When BiSO [I4/mmm] is calculated with rMS-RPBEl, the calculated largest gap near EF is 0.595 eV and the calculated gap between the highest occupied and lowest unoccupied levels is 0.595 eV.